First-principles data

Within DFT-r2SCAN, CoGa3 on O-terminated diamond(110) is found to have an interface energy of 0.14 J/m².